At the GGA-PBEsol level, Pb4STeSe2 [P21/m, No. 11] shows a heat of formation of -0.5 eV per atom. According to PBEsol+D3(BJ), the point defect Si_N (3-fold site) in strontium nitride (SrN6) [Fddd, No. 70] (1-in-36 replacement) (remark: doubtful: it includes the strain energy of another functional's geometry) has a substitution energy of 3.0 eV. According to GGA-PBEsol, Br substituting for I in Rb3OI [Pm-3m] (1 in 7) has a computed largest gap near EF of 0.537 eV and a computed energy gap between occupied and unoccupied states of 0.537 eV. According to r2SCAN meta-GGA, the (1 1 0) facet of ruthenium monoboride (RuB) [I41md, No. 109] (thickness t = 9.0 Å) has a vacuum work function of 4.2 eV. According to GGA-PBEsol, the point defect Ti_Zr (next to 2 C and 4 N) in Hf3Zr3CN3 [P1, No. 1] (1-in-9 replacement) has a substitution energy of 0.5 eV. At the WC level, the point defect Ge_In in HfAuIn intermetallic [P-6m2, No. 187] (1-in-12 replacement) (remark: doubtful: it includes the strain energy of another functional's geometry) shows a substitution energy of -0.4 eV. According to HSE06 hybrid DFT, a (001) film of CmAs (thickness ≈ 12 Å, Y substituted for the outermost Cm) has a D(E) averaged from about 0.2 eV below to about 0.2 eV above EF of 0.037 states/eV per atom, a spin polarization near EF of 75.91 % and a highest spin moment of any atom of 6.811 μ_B. According to DFT-LDA, a neutral Na antisite on the Sc site in Cs<sub>2</sub>NaScH<sub>6</sub> [Fm-3m] (simulation box of 40 atoms) has a total spin magnetic moment of the cell of 2 μ_B and a highest spin moment of any atom of 0.106 μ_B.